Relaxed structures from a DFT study of these cases:
- an O vacancy with added F near the interface of orthorhombic Hf0.5Zr0.5O2(100) on amorphous SiO2
- an O vacancy near the interface of orthorhombic Hf0.5Zr0.5O2(100) on amorphous SiO2

They can include metastable forms and reference structures, such as a clean host or a free molecule. Learned potentials proposed many of the starting structures, and made any amorphous part.

A periodic cell (FHf25O173Si37Zr25, charge +1), relaxed in HSE06:
261
Lattice="11.3069 0 0 0.0483 11.343 0 0 0 25.8547" pbc="T T T"
O 9.692 7.975 0.021
O 2.883 6.001 0.135
O 11.203 10.249 0.055
O 6.746 1.063 0.178
O 4.96 7.65 0.24
O 9.315 1.882 0.284
O 0.358 6.782 0.307
O 7.274 8.848 0.272
O 4.904 4.136 0.409
O 2.451 10.924 0.374
Zr 2.41 1.827 0.96
Zr 9.119 4.119 0.953
Hf 1.102 4.978 0.96
Hf 3.561 9.299 1.06
Zr 11.294 8.586 1.205
Zr 4.643 5.843 1.293
Zr 6.833 10.692 1.287
Hf 10.46 0.598 1.44
Hf 5.913 2.781 1.364
Hf 8.227 7.39 1.407
O 4.24 1.617 1.792
O 8.789 10.748 1.762
O 10.914 3.715 1.851
O 6.585 6.203 1.878
O 1.862 8.458 1.887
O 7.684 3.326 2.433
O 5.317 10.09 2.41
O 0.925 1.088 2.463
O 2.014 3.397 2.457
O 3.187 5.581 2.642
O 8.884 5.607 2.595
O 9.903 7.928 2.565
O 4.154 7.914 2.665
O 11.027 10.227 2.695
O 6.473 1.024 2.753
O 0.7 6.158 2.934
O 5.287 4.047 3.007
O 7.487 8.689 2.97
O 3.011 10.749 3.033
O 9.791 1.633 3.108
Zr 4.588 0.511 3.616
Zr 0.252 2.847 3.618
Zr 2.418 7.326 3.612
Zr 7.052 5.116 3.651
Zr 9.263 9.694 3.722
Hf 7.949 1.814 4.022
Hf 3.425 4.077 4.014
Hf 10.302 6.3 4.018
Hf 5.648 8.592 3.962
Hf 1.253 10.882 3.983
O 3.513 1.993 4.477
O 10.352 4.248 4.535
O 5.834 6.538 4.483
O 1.26 8.797 4.509
O 8.11 11.108 4.538
O 0.513 1.283 5.035
O 5.069 10.346 5.029
O 7.303 3.561 5.062
O 2.758 5.816 5.115
O 9.577 8.094 5.058
O 1.686 3.549 5.249
O 8.474 5.826 5.226
O 3.953 8.081 5.27
O 10.718 10.378 5.275
O 6.199 1.296 5.351
O 4.692 4.269 5.715
O 0.192 6.536 5.719
O 6.974 8.829 5.67
O 2.479 11.097 5.718
O 9.18 2.033 5.759
Zr 2.308 1.797 6.286
Zr 9.11 4.084 6.296
Zr 4.573 6.344 6.276
Zr 0.078 8.63 6.264
Zr 6.858 10.888 6.282
Hf 10.367 0.635 6.606
Hf 8.122 7.43 6.585
Hf 3.651 9.681 6.607
Hf 5.857 2.884 6.66
Hf 1.36 5.137 6.659
O 6.423 6.254 7.119
O 1.921 8.577 7.14
O 4.13 1.767 7.201
O 10.941 3.997 7.19
O 8.675 10.858 7.19
O 0.82 1.145 7.606
O 9.889 7.969 7.643
O 5.401 10.249 7.65
O 7.62 3.447 7.724
O 3.141 5.669 7.694
O 8.773 5.699 7.844
O 11.035 10.224 7.824
O 4.268 7.994 7.875
O 6.52 1.17 7.993
O 1.976 3.407 7.971
O 0.757 6.29 8.343
O 7.52 8.589 8.324
O 9.771 1.776 8.431
O 5.24 3.981 8.425
O 3.067 10.841 8.372
Zr 4.743 0.642 8.948
Zr 6.936 5.235 8.9
Zr 2.499 7.446 8.872
Zr 9.225 9.747 8.874
Zr 0.166 2.891 8.959
Hf 1.215 10.835 9.139
Hf 10.207 6.435 9.173
Hf 7.928 1.94 9.349
Hf 3.427 4.054 9.348
Hf 5.705 8.718 9.282
O 5.703 6.624 9.692
O 1.224 8.788 9.662
O 10.325 4.376 9.852
O 3.543 1.979 10.005
O 8.326 11.301 9.999
O 0.642 1.225 10.129
O 9.603 8.172 10.233
O 5.179 10.482 10.237
O 2.732 5.841 10.262
O 7.3 3.722 10.414
O 8.407 5.993 10.395
O 10.719 10.39 10.354
O 6.201 1.468 10.643
O 3.894 8.213 10.56
O 1.599 3.554 10.69
O 7.023 8.979 10.944
O 11.314 6.58 11.009
O 9.174 2.241 11.148
O 4.66 4.318 11.059
O 2.29 10.852 11.127
Zr 4.47 6.418 11.444
Zr 0.122 8.685 11.436
Zr 2.21 1.536 11.493
Zr 9.019 4.305 11.481
Hf 9.945 0.416 11.646
Zr 6.725 10.979 11.685
Hf 1.249 5.319 11.84
Hf 8.232 7.582 11.829
Hf 5.903 3.058 12.108
O 6.388 6.405 12.161
O 1.801 8.245 12.305
Hf 3.347 9.488 12.322
O 10.827 4.03 12.583
O 8.439 11.147 12.608
O 0.244 1.478 12.673
O 3.014 5.841 12.84
O 9.894 8.194 12.884
O 10.949 10.348 12.928
O 3.452 1.041 12.995
O 8.775 5.828 12.986
O 6.067 1.287 13.147
O 5.139 10.421 13.077
O 7.449 3.832 13.225
O 4.619 7.766 13.184
Si 0.327 2.904 13.321
O 1.895 3.301 13.332
O 7.291 8.319 13.527
O 4.544 3.45 13.594
Si 6.111 7.271 13.572
Si 4.774 0.528 13.79
O 0.811 5.858 13.779
Si 10.325 9.3 14.009
Si 7.804 5.18 14.133
O 2.701 9.879 14.191
Si 2.283 6.148 14.327
Si 3.195 3.542 14.42
O 6.494 6.056 14.618
O 0.291 8.775 14.84
F 11.112 2.691 14.886
O 9.187 9.623 15.116
O 2.905 4.922 15.192
O 2.515 7.464 15.208
Si 1.867 8.95 15.191
O 4.743 0.671 15.419
O 2.871 2.384 15.511
O 8.689 4.976 15.473
O 0.374 0.286 15.968
Si 11.117 1.706 16.356
Si 4.109 1.827 16.39
O 9.467 7.361 16.432
O 9.545 1.673 16.557
O 5.085 3.129 16.553
Si 9.171 8.95 16.601
Si 9.38 5.778 16.712
O 1.775 9.559 16.723
O 10.797 5.038 17.018
Si 0.517 10.46 17.163
O 0.607 2.72 17.27
O 7.51 3.045 17.374
O 7.759 9.168 17.404
O 10.417 9.676 17.373
Si 6.042 3.559 17.781
O 3.663 1.403 17.894
Si 8.737 2.181 17.886
Si 11.109 3.882 18.113
O 8.632 5.545 18.107
O 6.099 5.134 18.161
O 0.654 0.076 18.468
O 8.249 0.887 18.679
O 9.803 3.098 18.692
Si 7.07 8.914 18.881
Si 7.337 5.803 19.01
O 5.566 2.716 19.068
O 5.467 9.054 19.195
O 0.698 4.374 19.317
O 7.324 7.378 19.254
Si 4.245 1.837 19.367
O 1.339 6.908 19.684
O 0.692 9.401 19.924
O 7.796 9.944 19.891
Si 8.484 0.021 20.024
Si 0.328 10.951 19.988
O 4.68 0.514 20.151
O 10.084 11.131 20.264
O 3.301 2.661 20.407
O 7.472 5.072 20.432
Si 1.2 5.457 20.382
O 3.13 8.704 20.487
Si 1.585 8.247 20.56
Si 4.734 8.789 20.642
O 2.654 5.09 20.932
O 1.047 0.427 21.124
O 7.959 0.889 21.248
O 5.097 4.344 21.24
O 5.264 7.445 21.37
Si 3.583 3.9 21.454
Si 4.697 0.156 21.736
Si 6.602 4.615 21.715
O 0.201 5.553 21.651
O 5.119 9.941 21.716
O 0.98 8.005 22.046
O 7.257 3.256 22.263
O 3.276 0.386 22.406
Si 7.243 1.664 22.437
O 5.745 1.08 22.544
Si 1.707 0.636 22.576
Si 0.44 6.668 22.815
O 6.529 5.759 22.857
Si 5.507 7.017 22.916
O 3.363 3.665 23.044
O 1.403 2.115 23.156
O 4.122 6.687 23.658
O 10.4 6.766 23.689
O 1.218 10.912 23.68
O 8.086 1.387 23.793
O 1.637 6.29 23.81
O 6.209 8.213 23.773
Si 2.501 2.841 24.147
Si 2.851 6.96 24.658
O 3.302 1.732 24.983
O 2.696 8.483 25.167
Si 7.935 1.899 25.294
Si 10.2 6.439 25.281
Si 5.897 8.677 25.27
Si 1.139 11.089 25.27
O 1.863 3.573 25.502
O 10.691 4.799 25.542
O 5.226 10.101 25.649
O 7.449 3.4 25.652
O 0.589 1.21 25.793
O 8.652 5.891 25.835

A periodic cell (FHf25O173Si37Zr25, net moment 1 μB), relaxed in HSE06:
261
Lattice="11.3069 0 0 0.0483 11.343 0 0 0 25.8547" pbc="T T T"
O 9.71 7.96 0
O 2.893 5.98 0.14
O 11.211 10.234 0.069
O 6.73 1.072 0.239
O 4.977 7.634 0.23
O 7.29 8.843 0.241
O 9.31 1.91 0.33
O 0.377 6.778 0.287
O 4.882 4.123 0.431
O 2.465 10.903 0.373
Zr 2.411 1.832 0.962
Zr 9.122 4.135 0.993
Hf 1.111 4.977 0.972
Hf 3.572 9.262 1.019
Zr 11.299 8.569 1.212
Zr 4.649 5.836 1.309
Zr 6.833 10.67 1.302
Hf 5.905 2.791 1.413
Hf 8.23 7.393 1.393
Hf 10.465 0.6 1.458
O 4.23 1.625 1.8
O 8.793 10.76 1.761
O 10.919 3.731 1.875
O 6.598 6.201 1.874
O 1.875 8.461 1.869
O 5.298 10.1 2.401
O 0.931 1.1 2.473
O 7.69 3.336 2.474
O 2.019 3.409 2.451
O 3.18 5.595 2.647
O 8.891 5.623 2.601
O 9.89 7.941 2.559
O 4.163 7.919 2.655
O 11.032 10.232 2.705
O 6.465 1.03 2.779
O 0.699 6.194 2.926
O 7.476 8.728 2.935
O 5.289 4.078 3.018
O 9.801 1.636 3.123
O 3.006 10.769 3.063
Zr 4.578 0.521 3.631
Zr 0.259 2.859 3.635
Zr 2.428 7.351 3.619
Zr 7.065 5.136 3.673
Zr 9.267 9.71 3.731
Hf 7.952 1.827 4.043
Hf 3.426 4.102 4.03
Hf 10.31 6.322 4.03
Hf 5.65 8.615 3.967
Hf 1.254 10.898 4.005
O 3.523 2.022 4.485
O 10.36 4.27 4.535
O 5.844 6.563 4.476
O 1.265 8.813 4.507
O 8.116 11.12 4.536
O 5.079 10.367 5.035
O 0.523 1.306 5.058
O 7.308 3.585 5.078
O 2.765 5.845 5.117
O 9.585 8.116 5.056
O 1.689 3.577 5.24
O 8.485 5.848 5.229
O 3.963 8.107 5.27
O 10.732 10.398 5.292
O 6.217 1.316 5.362
O 4.696 4.297 5.718
O 0.198 6.561 5.719
O 6.986 8.848 5.657
O 2.487 11.123 5.734
O 9.193 2.054 5.765
Zr 2.322 1.831 6.301
Zr 9.123 4.107 6.31
Zr 4.59 6.371 6.289
Zr 0.086 8.657 6.286
Zr 6.871 10.912 6.297
Hf 10.384 0.661 6.634
Hf 8.133 7.459 6.598
Hf 3.659 9.711 6.624
Hf 5.873 2.909 6.673
Hf 1.376 5.17 6.664
O 6.44 6.276 7.115
O 1.934 8.594 7.135
O 4.14 1.789 7.201
O 10.958 4.024 7.185
O 8.697 10.874 7.168
O 0.848 1.177 7.644
O 9.906 7.995 7.642
O 7.646 3.471 7.725
O 3.157 5.705 7.691
O 5.413 10.277 7.658
O 8.789 5.73 7.849
O 2.001 3.44 7.934
O 4.283 8.022 7.878
O 11.049 10.265 7.86
O 6.52 1.213 7.981
O 0.776 6.323 8.343
O 7.534 8.616 8.314
O 9.793 1.792 8.429
O 5.268 4.013 8.418
O 3.072 10.858 8.389
Zr 6.968 5.255 8.918
Zr 2.513 7.486 8.885
Zr 9.222 9.794 8.903
Zr 4.755 0.677 8.973
Zr 0.199 2.93 8.963
Hf 10.228 6.468 9.185
Hf 1.229 10.896 9.187
Hf 7.952 1.951 9.348
Hf 3.446 4.086 9.341
Hf 5.726 8.753 9.29
O 5.739 6.658 9.685
O 1.237 8.842 9.664
O 10.345 4.405 9.826
O 8.204 11.288 9.884
O 3.541 2.017 9.985
O 0.612 1.28 10.198
O 9.633 8.21 10.232
O 2.77 5.88 10.25
O 5.188 10.51 10.251
O 7.346 3.744 10.41
O 8.452 6.015 10.411
O 10.71 10.458 10.411
O 3.918 8.248 10.55
O 6.205 1.504 10.628
O 1.629 3.61 10.597
O 7.05 8.992 10.941
O 4.691 4.349 11.044
O 0.044 6.617 11.01
O 9.205 2.242 11.141
O 2.29 10.925 11.15
Zr 4.504 6.454 11.438
Zr 2.214 1.647 11.547
Zr 9.092 4.313 11.5
Zr 0.151 8.725 11.451
Zr 6.804 11.013 11.658
Hf 10.149 0.526 11.762
Hf 1.281 5.328 11.836
Hf 8.272 7.609 11.836
Hf 5.953 3.086 12.088
O 6.428 6.434 12.154
O 1.84 8.303 12.289
Hf 3.385 9.557 12.3
O 10.926 4.044 12.508
O 8.542 11.178 12.52
O 0.377 1.604 12.767
O 3.046 5.901 12.817
O 3.551 1.099 12.946
O 9.921 8.265 12.887
O 8.825 5.861 12.997
O 11.039 10.395 13.003
O 6.162 1.31 13.136
O 5.196 10.451 13.061
O 2.045 3.397 13.175
O 7.504 3.861 13.193
O 4.662 7.804 13.169
Si 0.406 3.049 13.537
O 7.331 8.345 13.532
O 4.655 3.503 13.594
Si 6.147 7.301 13.564
Si 4.852 0.563 13.76
O 0.856 5.871 13.783
Si 10.378 9.331 14.045
Si 7.834 5.199 14.12
O 2.732 9.915 14.169
Si 2.332 6.176 14.314
Si 3.263 3.586 14.353
O 6.525 6.079 14.605
F 10.092 2.018 14.809
O 0.337 8.735 14.836
O 2.978 4.952 15.158
O 2.582 7.493 15.186
Si 1.911 8.97 15.167
O 9.245 9.656 15.158
O 4.78 0.698 15.388
O 2.897 2.414 15.419
O 8.685 4.957 15.47
O 0.201 0.18 15.976
Si 10.681 1.519 16.226
Si 4.102 1.852 16.331
O 9.43 7.358 16.387
O 5.076 3.154 16.511
Si 9.205 8.945 16.63
Si 9.362 5.784 16.697
O 1.825 9.576 16.691
O 9.324 1.203 17.009
O 0.247 2.651 16.968
O 10.78 5.086 17.035
Si 0.539 10.426 17.164
O 7.478 3.047 17.407
O 7.788 9.17 17.438
O 10.483 9.563 17.434
O 3.639 1.416 17.831
Si 6.003 3.589 17.753
Si 11.032 3.809 18.001
Si 8.596 2.142 18.102
O 6.06 5.17 18.119
O 8.594 5.567 18.084
O 0.853 11.314 18.49
O 9.735 3.122 18.715
Si 7.062 8.901 18.893
O 5.469 2.786 19.04
Si 7.303 5.802 18.985
O 7.889 1.131 19.118
O 0.716 4.249 19.187
O 5.447 9.023 19.175
Si 4.198 1.837 19.315
O 7.309 7.368 19.288
O 1.226 6.836 19.623
O 7.757 9.927 19.925
O 0.575 9.337 20.032
Si 0.298 10.907 19.958
O 10.042 11.193 19.989
Si 8.424 0.004 20.141
O 4.668 0.518 20.096
Si 1.153 5.354 20.277
O 3.236 2.613 20.379
O 7.419 5.019 20.383
O 3.075 8.603 20.382
Si 1.525 8.155 20.521
Si 4.673 8.736 20.597
O 2.631 5.054 20.829
O 0.914 0.382 21.162
O 5.052 4.277 21.251
Si 3.524 3.86 21.412
O 5.224 7.414 21.356
O 8.112 0.592 21.585
O 0.204 5.424 21.603
Si 4.644 0.141 21.677
Si 6.574 4.533 21.669
O 4.995 9.91 21.668
O 1.019 7.861 22.032
O 7.251 3.149 22.142
O 3.222 0.418 22.333
O 5.726 1.016 22.499
Si 7.24 1.577 22.485
Si 1.651 0.614 22.57
O 6.518 5.691 22.808
Si 0.457 6.53 22.783
Si 5.501 6.959 22.889
O 3.27 3.648 23.001
O 1.333 2.083 23.17
O 4.127 6.622 23.651
O 10.42 6.676 23.664
O 1.231 10.88 23.695
O 1.645 6.179 23.806
O 6.208 8.155 23.75
O 8.026 1.439 23.882
Si 2.446 2.823 24.134
Si 2.848 6.9 24.638
O 3.27 1.723 24.963
O 2.708 8.433 25.129
Si 5.912 8.654 25.243
Si 10.214 6.42 25.271
Si 1.146 11.073 25.283
Si 7.912 1.926 25.375
O 1.841 3.562 25.501
O 10.694 4.788 25.568
O 5.237 10.078 25.62
O 7.425 3.424 25.724
O 0.589 1.192 25.804
O 8.658 5.888 25.832

A periodic cell (FHf25O173Si37Zr25, net moment 1 μB), relaxed in HSE06:
261
Lattice="11.3069 0 0 0.0483 11.343 0 0 0 25.8547" pbc="T T T"
O 9.694 7.968 0.003
O 11.203 10.248 0.063
O 6.754 1.052 0.158
O 2.884 5.989 0.157
O 4.956 7.645 0.245
O 9.32 1.872 0.271
O 0.354 6.776 0.306
O 7.273 8.85 0.261
O 4.92 4.143 0.396
O 2.457 10.915 0.389
Zr 9.111 4.114 0.95
Zr 2.41 1.832 0.97
Hf 1.096 4.969 0.956
Hf 3.558 9.274 1.046
Zr 11.286 8.581 1.207
Hf 5.919 2.779 1.349
Zr 4.644 5.832 1.31
Zr 6.827 10.69 1.29
Hf 10.457 0.602 1.448
Hf 8.225 7.393 1.399
O 4.239 1.633 1.794
O 10.904 3.713 1.85
O 8.784 10.755 1.759
O 6.585 6.214 1.871
O 1.853 8.466 1.885
O 7.676 3.335 2.421
O 2.007 3.412 2.447
O 5.301 10.105 2.407
O 0.917 1.102 2.475
O 8.878 5.616 2.59
O 9.888 7.939 2.561
O 6.471 1.033 2.743
O 3.184 5.597 2.658
O 4.141 7.93 2.667
O 11.019 10.235 2.702
O 0.689 6.172 2.933
O 5.279 4.069 2.988
O 7.473 8.709 2.955
O 9.78 1.641 3.108
O 2.999 10.777 3.061
Zr 4.58 0.529 3.623
Zr 0.243 2.862 3.626
Zr 2.406 7.343 3.621
Zr 7.044 5.134 3.654
Zr 9.249 9.71 3.728
Hf 7.939 1.826 4.026
Hf 3.42 4.095 4.025
Hf 10.291 6.314 4.021
Hf 5.636 8.613 3.967
Hf 1.24 10.899 4
O 3.504 2.013 4.483
O 10.337 4.262 4.526
O 5.825 6.558 4.473
O 1.247 8.815 4.511
O 8.094 11.122 4.535
O 5.053 10.367 5.033
O 0.497 1.307 5.051
O 7.29 3.578 5.053
O 2.744 5.838 5.12
O 9.562 8.113 5.055
O 1.674 3.572 5.24
O 8.463 5.845 5.224
O 6.184 1.315 5.346
O 3.942 8.104 5.273
O 10.706 10.399 5.288
O 4.684 4.293 5.709
O 0.177 6.558 5.716
O 6.96 8.853 5.664
O 2.456 11.123 5.738
O 9.164 2.05 5.759
Zr 2.288 1.826 6.3
Zr 9.094 4.104 6.302
Zr 4.556 6.37 6.287
Zr 0.061 8.654 6.279
Zr 6.838 10.911 6.295
Hf 10.354 0.659 6.629
Hf 8.105 7.455 6.592
Hf 3.631 9.708 6.621
Hf 5.842 2.903 6.669
Hf 1.349 5.165 6.665
O 6.405 6.28 7.114
O 1.906 8.594 7.134
O 4.105 1.794 7.211
O 10.93 4.016 7.171
O 8.661 10.883 7.186
O 0.81 1.177 7.639
O 9.872 7.998 7.642
O 7.607 3.472 7.715
O 3.128 5.7 7.692
O 5.378 10.279 7.652
O 8.747 5.732 7.842
O 4.25 8.023 7.877
O 11.02 10.26 7.85
O 6.492 1.202 7.988
O 1.962 3.437 7.958
O 0.739 6.32 8.337
O 7.501 8.621 8.317
O 9.757 1.8 8.43
O 5.226 3.997 8.421
O 3.039 10.861 8.394
Zr 6.918 5.26 8.913
Zr 2.48 7.485 8.883
Zr 9.2 9.786 8.896
Zr 4.712 0.682 8.975
Zr 0.149 2.929 8.965
Hf 10.188 6.467 9.175
Hf 1.194 10.889 9.188
Hf 5.689 8.749 9.29
Hf 7.908 1.967 9.354
Hf 3.406 4.073 9.365
O 5.691 6.658 9.685
O 1.202 8.834 9.662
O 10.276 4.404 9.789
O 8.263 11.32 9.971
O 3.501 1.988 10.054
O 0.583 1.283 10.192
O 2.727 5.88 10.249
O 9.585 8.208 10.236
O 5.166 10.515 10.234
O 7.286 3.756 10.402
O 8.4 6.023 10.41
O 10.685 10.438 10.386
O 6.173 1.507 10.628
O 3.876 8.256 10.556
O 1.631 3.597 10.652
O 7.013 9.002 10.944
O 4.66 4.364 11.04
O 11.306 6.617 10.987
O 9.121 2.26 11.153
O 2.216 10.902 11.169
Zr 4.444 6.463 11.443
Zr 0.102 8.72 11.444
Zr 9.023 4.332 11.489
Zr 2.126 1.613 11.577
Hf 9.96 0.471 11.71
Zr 6.717 11.01 11.673
Hf 1.229 5.341 11.829
Hf 8.219 7.608 11.848
Hf 5.88 3.092 12.101
O 6.37 6.451 12.15
O 10.912 4.06 12.342
O 1.787 8.264 12.296
Hf 3.303 9.538 12.362
O 8.425 11.164 12.602
O 0.109 1.58 12.772
O 3.01 5.842 12.838
O 9.886 8.218 12.894
O 3.404 1.002 13.021
O 8.758 5.839 13.016
O 10.956 10.361 12.964
O 6.036 1.309 13.119
O 5.137 10.432 13.066
O 7.406 3.866 13.234
O 4.593 7.803 13.176
O 1.806 3.291 13.378
Si 0.163 3.027 13.468
O 4.466 3.431 13.538
O 7.274 8.342 13.539
Si 6.082 7.305 13.567
Si 4.764 0.533 13.782
O 0.798 5.856 13.77
Si 10.343 9.3 14.042
Si 7.764 5.207 14.16
O 2.696 9.855 14.244
Si 2.274 6.125 14.325
Si 3.14 3.513 14.412
O 6.432 6.079 14.601
F 10.51 3.485 14.65
O 0.304 8.729 14.847
O 2.885 4.897 15.19
O 2.529 7.43 15.21
Si 1.868 8.91 15.242
O 9.214 9.609 15.158
O 4.784 0.654 15.41
O 2.926 2.363 15.524
O 8.574 5.041 15.545
O 0.468 0.141 16.015
Si 11.271 1.667 16.038
O 9.676 1.599 16.395
Si 4.169 1.815 16.387
O 9.496 7.347 16.473
O 5.166 3.096 16.56
Si 9.204 8.933 16.644
Si 9.405 5.763 16.744
O 1.778 9.428 16.8
O 10.827 5.015 16.967
O 0.671 2.68 17.096
Si 0.555 10.402 17.23
O 7.604 2.93 17.319
O 7.775 9.139 17.425
O 10.436 9.635 17.446
Si 8.883 2.063 17.73
Si 6.166 3.474 17.774
O 3.735 1.373 17.889
Si 11.188 3.793 17.981
O 6.223 5.047 18.174
O 8.739 5.525 18.187
O 0.785 11.327 18.546
O 8.396 0.78 18.567
O 9.897 3.001 18.578
Si 7.096 8.884 18.901
Si 7.415 5.763 19.044
O 5.669 2.642 19.069
O 0.738 4.303 19.232
O 5.488 9.012 19.206
O 7.347 7.344 19.273
Si 4.322 1.796 19.357
O 1.315 6.843 19.667
O 7.804 9.941 19.901
Si 8.529 0.011 19.977
O 0.651 9.326 20.029
Si 0.346 10.892 20.041
O 4.715 0.465 20.153
Si 1.191 5.372 20.329
O 10.106 11.101 20.331
O 3.376 2.626 20.392
O 3.132 8.629 20.44
O 7.521 5.065 20.488
Si 1.591 8.163 20.561
Si 4.73 8.735 20.631
O 2.648 5.032 20.904
O 7.969 0.952 21.146
O 1.078 0.38 21.161
O 5.113 4.357 21.22
Si 3.609 3.873 21.432
O 5.262 7.399 21.375
O 0.212 5.459 21.628
Si 4.718 0.11 21.736
Si 6.61 4.601 21.735
O 5.078 9.882 21.723
O 1.058 7.885 22.068
O 7.227 3.232 22.297
O 3.315 0.391 22.428
Si 7.273 1.634 22.404
O 5.802 0.991 22.541
Si 1.741 0.614 22.598
Si 0.464 6.56 22.806
O 6.521 5.733 22.89
Si 5.497 6.989 22.925
O 3.392 3.636 23.027
O 1.425 2.095 23.17
O 4.109 6.663 23.663
O 10.418 6.713 23.672
O 1.253 10.892 23.703
O 8.12 1.361 23.766
O 1.635 6.184 23.84
O 6.197 8.192 23.774
Si 2.526 2.833 24.146
Si 2.836 6.92 24.661
O 3.323 1.734 25
O 2.678 8.448 25.159
Si 7.946 1.882 25.267
Si 10.203 6.428 25.271
Si 5.892 8.668 25.268
Si 1.147 11.082 25.287
O 1.873 3.568 25.496
O 10.69 4.787 25.541
O 7.459 3.384 25.629
O 5.216 10.091 25.642
O 0.597 1.205 25.802
O 8.653 5.887 25.83
